compound	symmetry	system	functional	strain normal to the (001) plane [%]
tetragonal Ni11Ge2Se4	P4mm, #99	+1.2% biaxial strain in the (001) plane	rev-vdW-DF2	-1.197
tetragonal AlIn6P7	I-4m2, #119	+1.5% biaxial strain in the (001) plane	LDA	-1.724